Simulation summary

tetragonal CaCu4P2 (P4_2/mnm), cell and coordinates from the r²SCAN meta-GGA
functional: r2SCAN + Boltzmann transport with a constant mean free path
remark: this method missed its lab check; so anisotropic that a polycrystal's value can lie far from the mean
ordinary weak-field Hall coefficient at 295 K (negative if electron-like) (field along a): 0.301 ×10⁻¹⁰ m³/C
ordinary weak-field Hall coefficient at 295 K (negative if electron-like) (field along c): -19.3 ×10⁻¹⁰ m³/C
ordinary weak-field Hall coefficient at 295 K (negative if electron-like) (averaged over directions): -6.23 ×10⁻¹⁰ m³/C

rhombohedral Ca3Pd2 (R-3), cell and coordinates from the r²SCAN meta-GGA
functional: r2SCAN + Boltzmann transport with a constant mean free path
remark: this method missed its lab check; a component's sign depends on the scattering that is assumed; the bands' parts of the mean Hall coefficient nearly cancel, so unequal scattering could change even its sign
ordinary weak-field Hall coefficient at 295 K (negative if electron-like) (field along a): 1.35 ×10⁻¹⁰ m³/C
ordinary weak-field Hall coefficient at 295 K (negative if electron-like) (field along c): -3.90 ×10⁻¹⁰ m³/C
ordinary weak-field Hall coefficient at 295 K (negative if electron-like) (averaged over directions): -0.400 ×10⁻¹⁰ m³/C

tetragonal LaAuBi2 (P4/nmm), cell and coordinates from the r²SCAN meta-GGA
functional: HSE06 + Boltzmann transport with a constant mean free path
remark: the same calculation in r2SCAN missed its lab check; without dispersion, so weakly bound layers or chains may lie too far apart; may not be converged; so anisotropic that a polycrystal's value can lie far from the mean
ordinary weak-field Hall coefficient at 295 K (negative if electron-like) (field along a): -0.803 ×10⁻¹⁰ m³/C
ordinary weak-field Hall coefficient at 295 K (negative if electron-like) (field along c): -0.113 ×10⁻¹⁰ m³/C
ordinary weak-field Hall coefficient at 295 K (negative if electron-like) (averaged over directions): -0.573 ×10⁻¹⁰ m³/C

tetragonal Pd5ZnSe (P4/mmm), cell and coordinates from the r²SCAN meta-GGA
functional: r2SCAN + Boltzmann transport with a constant relaxation time
remark: this method missed its lab check on Hall coefficients for a constant mean free path; a component's sign depends on the scattering that is assumed
ordinary weak-field Hall coefficient at 295 K (negative if electron-like) (field along a): 4.72 ×10⁻¹⁰ m³/C
ordinary weak-field Hall coefficient at 295 K (negative if electron-like) (field along c): 2.87 ×10⁻¹⁰ m³/C
ordinary weak-field Hall coefficient at 295 K (negative if electron-like) (averaged over directions): 4.11 ×10⁻¹⁰ m³/C